Simulation summary

According to r2SCAN+rVV10, an O atom (in CH2O2; bonded to C, and to Si of the surface) of reacted HCOOH (inserted into a surface Si-Si bond) on Si(100)-(2×1):F with F–Si–Si–F dimers (0.85 nm⁻² coverage) (remark: other products may be lower) has a length of the O–C bond of 1.42 Å, a r(O_ads–Si_surf) of 1.64 Å and a perpendicular height above the outermost heavy atom of the adsorbate-free substrate of -0.4 Å.